{"compound": "capacitor stack at 0 V (film: wurtzite AlN (0001), both electrodes: Ti (0001))", "system": "8 cation planes thick, hcp Ti strained to fit the film, single domain", "method": "RPBE on r²SCAN+rVV10 geometries", "remark": "the same calculation in HSE06 missed its lab check; the electrode is strained by up to 5.9%; an interface reacted", "E_C − E_F at the interface that the polarisation points away from [eV]": 1.78, "electron injection barrier at the electrode to which the polarization points [eV]": 2.80, "Schottky barrier for holes Φ_Bp (P away from the contact) [eV]": 2.59, "hole Schottky barrier height with polarization pointing toward the interface [eV]": 1.57}